Computed values

compound, symmetry, system, functional, theoretical band gap [eV]
Ga4Se3S, Cm, -, r²SCAN+D3(BJ), 1.57
KZrSe2F, P21/m, "(010) surface, 7.7 Å film", r²SCAN, 2.33
monoclinic Bi2Sb2S3Te3, #10, "two-dimensional structure, 2-layer slab", HISS, 0.59
WIr2Al, -, "(110) film, about 10 Å thick, with Cu for the outermost Al", HSE06, 0.00